compound & space group & case & functional & remark & lattice relaxation energy in charge state +5, starting from the relaxed structure of charge state +4 [eV] & Huang–Rhys factor on the q = +5 potential energy surface, starting from the q = +4 structure & effective harmonic phonon energy of the q = +5 potential energy curve in the +5/+4 configuration coordinate diagram [meV] & lattice relaxation energy in charge state +4, starting from the relaxed structure of charge state +5 [eV] & Huang–Rhys factor on the q = +4 potential energy surface, starting from the q = +5 structure & effective harmonic phonon energy of the q = +4 potential energy curve in the +5/+4 configuration coordinate diagram [meV] \\
\hline
monoclinic hafnium oxide & P21/c & Te substitutional on O, 4-fold Hf-coordinated O site, mean distance 2.20 Å, total magnetic moment 1 μB for q = +5 and 0 μB for q = +4, metastable configuration for q = +4 & HISS & it has rearranged away from the named sites; one charge is never the lowest (negative U); an unsure charge correction; such values missed their lab check & 0.97 & 32 & 24 & 1.03 & 34 & 24 \\